Computed values

With rev-vdW-DF2, we obtain for ZnTi4As4Se (I4/mmm) a computed electronic band gap of 0.0 eV.